zirconium germanate [I41/a] was studied in r2SCAN meta-GGA (remark: doubtful: two programs disagree under PBEsol), where its average distance from Ge to its 4 nearest neighbors equals 1.775 Å.

SiGe [P21] (2 + 2 superlattice) was studied in HSE06 hybrid DFT, where its average distance from Ge to its 4 nearest neighbors equals 2.456 Å and its average distance from Si to its 4 nearest neighbors equals 2.398 Å.

Within HSE06 hybrid DFT, Zn2SiGeP2Sb2 [P1] (1 + 1 superlattice) is found to have an average distance from Ge to its 4 nearest neighbors of 2.491 Å.

Within r2SCAN meta-GGA, PbGe5 [P21/m] is found to have an average distance from Ge to its 4 nearest neighbors of 2.531 Å.